DFT results

Q: What does r2SCAN give for germanium (Fd$\bar{3}$m, #227) (under uniaxial strain perpendicular to (100), in-plane lattice parameters fixed)?
A: The d(Ge–Ge) (most elongated Ge–Ge bond, tensile strain ε = 33%) is 2.757 angstrom, the d(Ge–Ge) (most elongated Ge–Ge bond, tensile strain ε = 36%) is 2.787 angstrom and the d(Ge–Ge) (most elongated Ge–Ge bond, tensile strain ε = 39%) is 2.816 angstrom.

Q: What does LAK on r²SCAN geometries give for an O atom (bonded to 3 Zn; to 1 In and 3 Zn without the defect; 1.92 Å from the defect) at interstitial H (charge -1; as a hydroxyl; nearest metals Zn at 2.2 Å, In at 2.6 Å, Zn at 2.9 Å, In at 3.1 Å and In at 3.1 Å) in non-crystalline In-Zn oxide of metal composition In:Zn = 2:1 (remark: such values missed their lab check; a learned potential made the glass; the structure isn't a minimum in HSE06; it may ionize in a larger cell; metals trap two of the electrons, and in HSE06 such forms are almost never as stable as charge +1; includes a lasting rearrangement of the glass)?
A: The ¹⁷O quadrupole coupling constant (C_Q) is 3.09 MHz.

Task: estimate the HISS result for sulfur on the oxygen site in monoclinic hafnium oxide (3-fold Hf-coordinated O site, mean distance 2.08 Å, total magnetic moment 0 μB for q = +6 and 1 μB for q = +5, metastable configuration for q = +5) (remark: it has rearranged away from the named sites; the same atoms are lower as another defect; one charge is never the lowest (negative U); an unsure charge correction; the carrier changes its orbital on the way; the host also self-traps holes; such barriers missed their lab check, and real ones can be far lower).
Answer: classical barrier for hole capture at charge state +5 (configuration-coordinate diagram) 0.03 eV and Marcus barrier height for hole trapping at the defect with charge +5 0.14 eV

Task: estimate the rev-vdW-DF2 result for CH$_{3}$C adsorbed on a (111) rhodium surface already carrying 6.0 CH$_{3}$C per square nanometer (1.01 nm² of surface per periodic cell).
Answer: adsorbate net charge from Bader charge analysis -0.24 e, adsorption-induced work function change -0.13 eV and highest unscaled harmonic adsorbate frequency ω$_{max}$ 2984 cm⁻¹

Q: What does r²SCAN-D4//PBE0-D3(BJ) give for the gas-phase reaction CH3C(O)CHO → OCHCO + CH3 (remark: not checked against measurements)?
A: The heat of reaction, ΔH, at 298 K is 301.4 kJ/mol.

Task: estimate the PBE0-D3(BJ)//ωB97X-D3(BJ) result for gaseous C2N2 (name: cyanogen) (remark: not checked against measurements).
Answer: vertical detachment energy of the anion 0.93 eV

Task: estimate the ωB97M-V//PBE0-D3(BJ) result for the gas-phase reaction BaCp2 → BaCp + Cp (remark: not checked against measurements).
Answer: ΔH$_{diss}$(298 K) of the bond 384.6 kJ/mol, ΔG (298 K, 1 bar) 337 kJ/mol, ΔG (500 K, 1 bar) 302 kJ/mol and ΔG (700 K, 1 bar) 268 kJ/mol

Q: What does PBEsol give for the jump of one solute Ni atom into a neighboring Al vacancy in Al (Fm-3m) (2.83 Å jump with fractional vector 0, 0.5, 0.5) (remark: not checked against measurements)?
A: The saddle-point energy relative to the initial state is 0.80 eV.

Q: What does dielectric-dependent range-separated hybrid r²SCAN give for Ta_Zr in free-standing monolayer 1T-ZrSe$_{2}$ (remark: a charge is only barely stable; such values missed their lab check)?
A: The (-/2-) level relative to the valence band maximum is 1.76 eV, the (-/2-) level's depth below the conduction band minimum is 0.06 eV and the ε(-1/-2) − E$_{vac}$ is -4.74 eV.

Task: estimate the ωB97M-V//ωB97X-D3(BJ) result for the gas-phase dissociative electron attachment e⁻ + GeMe3(tBu) → GeMe3 + tBu⁻ (remark: not checked against measurements).
Answer: 0 K thermochemical threshold energy 3.22 eV

Task: estimate the RPBE on rescaled r²SCAN geometries result for He at a vacancy trap site in iridium (Fm$\bar{3}$m, #225) (1 bar He, equilibrium vacancies, compound phases excluded) (remark: not checked against measurements).
Answer: log₁₀ solubility of He (He/host atomic ratio) at 100 °C -49.8, log₁₀ solubility of He (He/host atomic ratio) at 400 °C -30.4 and log₁₀ solubility of He (He/host atomic ratio) at 800 °C -21.4

Task: estimate the B2GP-PLYP-D3(BJ)//ωB97X-D3(BJ) result for the gas-phase dissociation BH2(NCO) → BH(NCO) + H (remark: not checked against measurements).
Answer: ΔE$_{diss}$(0 K) 4.29 eV

Task: estimate the harmonic transition-state theory on RPBE//rev-vdW-DF2 result for the reaction MoOCl3* + Al* → MoOCl2* + AlCl* on Mo(110) (remark: the saddle is mainly another motion than the bond's breaking; further bonds break past the saddle).
Answer: log10(k$_{f}$/s⁻¹) at 200 °C, per site at unit coverages 7.8, log10(k$_{f}$/s⁻¹) at 300 °C, per site at unit coverages 8.7, log10(k$_{f}$/s⁻¹) at 400 °C, per site at unit coverages 9.4 and log10 of the reverse rate coefficient in s⁻¹ per surface site at 300 °C, for unit coverages of the reacting species 2.2

Q: What does transition-state theory on r²SCAN+rVV10 (no better than guessing on published processes) give for the initial uptake of MoCl5 after the inhibitor aniline (100 Pa; a layer with a one-molecule gap in each cell wherever it stays) on bare Mo(110) versus bare amorphous HfO2 (gas-phase precursor at a pressure of 10 Pa) (remark: this method missed its lab check on sticking probabilities; first steps on ideal surfaces, not a film's selectivity; one patch of a glass that a learned potential made; this approach missed its lab check on selectivity; uptake on Mo(110) may be too high; uptake on bare HfO2 may be too high)?
A: The log10 of the uptake rate on Mo(110) over that on bare HfO2 (250 °C) is 0.0, the log10 of the uptake rate on Mo(110) over that on bare HfO2 (400 °C) is 0.0 and the log10 of the uptake rate on Mo(110) over that on bare HfO2 (550 °C) is 0.0.

Q: What does HSE06 give for interstitial Cu in ZrO2 (Pca21) (remark: a lower state may be missing; the carriers may be the host's own; less sure for a partly filled d or f shell; the host's gap may be too narrow; this method missed its lab check)?
A: The (3+/2+) level relative to the valence band maximum is 0.48 eV, the (3+/2+) level's depth below the conduction band minimum is 5.05 eV, the (2+/+) level relative to the valence band maximum is 2.16 eV, the (2+/+) level's depth below the conduction band minimum is 3.37 eV, the (+/-) level relative to the valence band maximum is 4.54 eV and the (+/-) level's depth below the conduction band minimum is 0.99 eV.

Task: estimate the r2SCAN result for Ge-doped polar orthorhombic ZrO$_{2}$ (Pca2₁) with Ge on 3.12% of cation sites (zero pressure, single Zr$_{31}$GeO$_{64}$ SQS realization, uniform (no nucleation or domain walls) switching through the tetragonal phase) (remark: the same calculation in r2SCAN+rVV10 missed its lab check; real films switch at far lower fields).
Answer: intrinsic switching field from the maximum slope of the energy path, forward 7.1 MV/cm and E$_{c}$,int from the path's maximum slope, backward direction 7.1 MV/cm